Computed values

According to hybrid DFT (HSE06), MgGe3Br8 (R-3m) has a theoretical energy gap of 3.23 eV.

According to hybrid DFT (HSE06), Ga2RuBr8 (C2/m) has a theoretical energy gap of 2.76 eV.

At the hybrid DFT (HSE06) level, Fe3Se4S2 (Pm) shows a theoretical energy gap of 1.53 eV.

At the hybrid DFT (HSE06) level, Dy2VO5 (P2_1/c) (remark: 4f levels left out) shows a theoretical energy gap of 3.03 eV.

According to DFT (r2SCAN), Zr4Ta3 (P6/mmm) has a theoretical energy gap of 0.00 eV.

At the DFT (r2SCAN) level, zinc oxide (ZnO) (R3m) shows a theoretical energy gap of 1.18 eV. Measurements on ZnO (wurtzite, P63mc) find a band gap of 3.44 eV (low temperature).

At the hybrid DFT (HSE06) level, RbKCa2Sb2 (P4mm) shows a theoretical energy gap of 2.18 eV.

At the r2SCAN+rVV10 level, CsRbCu2Se2 (P21/m) shows a theoretical energy gap of 1.74 eV.

According to hybrid DFT (HSE06), SrCaAu4 (P6/mmm) has a theoretical energy gap of 0.00 eV.

According to hybrid DFT (HSE06), CaNi2AsP (I4mm) has a theoretical energy gap of 0.00 eV.

At the hybrid DFT (HSE06) level, Rb2CdH4 (Pnma) shows a theoretical energy gap of 4.87 eV.

According to r2SCAN+rVV10, C8H3BrS3 (P21/c) has a theoretical energy gap of 2.98 eV.